Simulation summary

| compound | symmetry | method | result |
|---|---|---|---|
| KBiBeF6 | P21/m | r2SCAN | DOS effective mass md* of the conduction band 3.3 m0; effective density of states in the conduction band at 300 K 1.5e+20 cm^-3; splitting between the lowest and second-lowest conduction bands 0.01 eV; mh* 7.6 m0; m*_DOS,h 8.6 m0; valence band effective density of states Nv at 300 K 6.3e+20 cm^-3 |
| LiMgO4Rh | Imma, orthorhombic | r2SCAN | DOS effective mass md* of the conduction band 8.5 m0; effective density of states in the conduction band at 300 K 6.2e+20 cm^-3; energy offset of the next same-spin conduction band 0.00 eV; mh* 1.9 m0; m*_DOS,h 5.3 m0; valence band effective density of states Nv at 300 K 3.1e+20 cm^-3 |
| Ba2FeScO5 | Cmc21 | r²SCAN+U | DOS effective mass md* of the conduction band 10 m0; effective density of states in the conduction band at 300 K 8.1e+20 cm^-3; energy offset of the next same-spin conduction band 0.00 eV; mh* 19 m0; m*_DOS,h 18 m0; valence band effective density of states Nv at 300 K 1.9e+21 cm^-3 |
| Mn3PtS8 | R-3m, rhombohedral | r²SCAN+rVV10 | DOS effective mass md* of the conduction band 1.8 m0; effective density of states in the conduction band at 300 K 5.8e+19 cm^-3; energy offset of the next same-spin conduction band 0.06 eV; mh* 1.3 m0; m*_DOS,h 3.9 m0; valence band effective density of states Nv at 300 K 1.9e+20 cm^-3 |
| AgAuGa2Te4 | I-4, tetragonal | r²SCAN+rVV10 | DOS effective mass md* of the conduction band 0.042 m0; effective density of states in the conduction band at 300 K 2.2e+17 cm^-3; splitting between the lowest and second-lowest conduction bands 1.54 eV; mh* 0.31 m0; m*_DOS,h 0.37 m0; valence band effective density of states Nv at 300 K 5.6e+18 cm^-3 |
| PaRb2Sm2Te6 | C2/m, monoclinic | r²SCAN+rVV10 | DOS effective mass md* of the conduction band 2.2 m0; effective density of states in the conduction band at 300 K 8.2e+19 cm^-3; energy offset of the next same-spin conduction band 0.00 eV; absolute energy difference between the majority- and minority-spin conduction band edges 0.09 eV; m*_DOS,h 15 m0; valence band effective density of states Nv at 300 K 1.4e+21 cm^-3 |
| Cl2H2MgNiO2 | P3m1, trigonal | r²SCAN+U+rVV10 | DOS effective mass md* of the conduction band 5.2 m0; effective density of states in the conduction band at 300 K 3e+20 cm^-3; energy offset of the next same-spin conduction band 0.40 eV; absolute energy difference between the majority- and minority-spin conduction band edges 1.27 eV; mh* 2.5 m0; m*_DOS,h 3.3 m0 |
| CuO12P3Th2 | C2/c, monoclinic | r2SCAN | DOS effective mass md* of the conduction band 3.5 m0; effective density of states in the conduction band at 300 K 1.7e+20 cm^-3; splitting between the lowest and second-lowest conduction bands 0.01 eV; mh* 4.8 m0; m*_DOS,h 7.1 m0; valence band effective density of states Nv at 300 K 4.7e+20 cm^-3 |